Q: What does r2SCAN+rVV10 give for P21/m MoTe2(001) on Pnnm Zr2Se(010)?
A: The work of separation W_sep is 1.61 J/m2, the smallest cross-interface atomic separation is 2.90 Å and the work function difference (film minus the substrate) is 0.98 eV.

Task: estimate the r2SCAN with HSE06 band edges result for the Rh₂Si/Si(110) metal-semiconductor junction, with interfacial Y (remark: this method failed its lab check).
Answer: n-type Schottky barrier height 0.55 eV and p-type Schottky barrier height 0.57 eV